Simulation summary

Task: estimate the LAK ΔSCF on r2SCAN geometries result for the nearest metal to an H on metal at an O vacancy holding one H (charge -1; with two electrons trapped on metals) in amorphous In-Ga-Zn oxide (In:Ga:Zn = 2:1:1) (remark: not checked against measurements; a learned potential made the glass; most sites may ionize in a larger cell; some sites aren't minima in HSE06; some sites include a lasting rearrangement of the glass; most sites are probably less stable than at charge +1).
Answer: 1σ of the Ga 2p CLS (N = 6 sites with Ga as that atom) 0.33 eV

Q: What does r2SCAN ΔSCF give for the metal atom (of those within 4 Å) whose 1s level changes most at an O vacancy (charge +2) in amorphous In-Ga mixed oxide with a molar In-to-Ga ratio of 1:2 (remark: not checked against measurements; a learned potential made the glass; some sites include a lasting rearrangement of the glass)?
A: The 1σ of the Ga 2p CLS (N = 6 sites with Ga as that atom) is 0.49 eV.